Simulation summary

Ti6IrS2 (space group P-62m) by r2SCAN → formation enthalpy -0.95 eV/atom
GdY3Al4O12 (space group Pm) by SevenNet-0 (machine-learned potential) → formation enthalpy -3.34 eV/atom
ordered InP0.5As0.5 (space group P4/mmm) by PBEsol → formation enthalpy -0.03 eV/atom
MgPd2Ag (space group F-43m) by MACE-MPA-0 (machine-learned potential) → formation enthalpy -0.36 eV/atom
ordered TiIn0.5Ga0.5 (space group P4/mmm) by TPSS → formation enthalpy -0.38 eV/atom
Co3Pd2Si5 (space group P4/mmm) by r2SCAN → formation enthalpy -0.22 eV/atom
BiFeO3 (space group P4mm) by r2SCAN+rVV10 → formation enthalpy -1.55 eV/atom
Cd3InTa2Pd18 (space group I4mm) by HSE06 → formation enthalpy -0.56 eV/atom
BaTiAs2O8 (space group P-3) by HSE06 → formation enthalpy -2.20 eV/atom
La2YCu3O6 (space group C2/m) by SevenNet-l3i5 (machine-learned potential) → formation enthalpy -2.34 eV/atom
Mo2Pt2S5Te3 (space group P3m1) by rVV10 → formation enthalpy -0.20 eV/atom
As3SbSTe5 (space group R3m) by r2SCAN+D4 (remark: doubtful: it includes the strain energy of another functional's geometry) → formation enthalpy 0.00 eV/atom
TiRu2Al5 (space group Pmmm) by MACE-MPA-0 (machine-learned potential) → formation enthalpy -0.43 eV/atom
Ni3Au2Ga2 (space group R-3m) by PBEsol → formation enthalpy -0.23 eV/atom
C52H46Se4 (space group P-1) by r2SCAN+D3(BJ) → formation enthalpy 0.00 eV/atom
In2AlGaSe4 (space group P1) by AM05 (remark: doubtful: it includes the strain energy of another functional's geometry) → formation enthalpy -0.54 eV/atom
SrCu7O12 (space group Im-3) by PBEsol → formation enthalpy -0.77 eV/atom
Ag2SnS2Te (space group Cmc21) by r2SCAN → formation enthalpy -0.25 eV/atom
Li2MgI4 (space group Cmmm) by HSE06 → formation enthalpy -1.34 eV/atom
MoMnAs (space group P4/nmm) by LDA (remark: not the ground state; doubtful: it includes the strain energy of another functional's geometry) → formation enthalpy 0.07 eV/atom
TiNbAlC (space group P-3m1) by PET-OMat-S (machine-learned potential) → formation enthalpy -0.64 eV/atom
Ag3AuZn2O8 (space group P-1) by optB88-vdW (remark: doubtful: it includes the strain energy of another functional's geometry) → formation enthalpy -0.67 eV/atom
Sr3Au2Sn3Pb (space group P1), P1 order with 50% unlike pairs by PET-OMAD-S (machine-learned potential) → formation enthalpy -0.64 eV/atom
GeSi6C (space group R3m) by HSE06 (remark: doubtful: it includes the strain energy of another functional's geometry) → formation enthalpy 0.25 eV/atom
Zr8NiPtGa2 (space group P422) by HSE06 → formation enthalpy -0.53 eV/atom
LiAg2Cl3 (space group Cmmm) by PBEsol (remark: doubtful: it relaxed to a cell whose proportions differ from the given one's by over 8%) → formation enthalpy -0.88 eV/atom
WMo4 (space group C2/m) by RPA@r2SCAN → formation enthalpy 0.00 eV/atom
In2AlN2Sb (space group P-3m1) by r2SCAN → formation enthalpy -0.14 eV/atom
La2Pd (space group R-3m) by N12 → formation enthalpy -0.36 eV/atom
KBiSSe (space group Cm) by PBEsol → formation enthalpy -0.81 eV/atom
LiTaTe2 (space group P63/mmc) by WC → formation enthalpy -0.54 eV/atom
UAu2Si2 (space group I4/mmm) by LDA (remark: doubtful: it includes the strain energy of another functional's geometry) → formation enthalpy -0.19 eV/atom